Computed values

crystal; case; functional; shortest Zn–Al interatomic distance [Å]; shortest Zn–Sc interatomic distance [Å]; normal expansion relative to the clean grain boundary [Å]
Zn substituting for Sc at the Σ5 (310)[001] symmetric tilt grain boundary in L12 Al3Sc; 1.89 solute atoms per nm²; r2SCAN; 2.76; 2.95; -0.07